DFT results

InAs3O9 [Cc]
functional: r2SCAN
average volume per atom: 15 Å³/atom

RhTaO<sub>4</sub> [Pbcn]
functional: HSEsol
average volume per atom: 11 Å³/atom